DFT results

With LDA, we obtain for a Mn substitutional on Sn (site 3 of 4) in ordered Sn0.5Ge0.5 (P3m1, no. 156) (1 of 16 replaced) (remark: doubtful) an energy of substitution of 1.65 eV.
Calculations on NiCsCl3 (P6_3/mmc, no. 194) with r2SCAN yield a largest atomic spin magnetic moment of 1.577 μB. In the lab, it shows an ordered moment of 1 μB (hexagonal, for Ni, 1.6 K).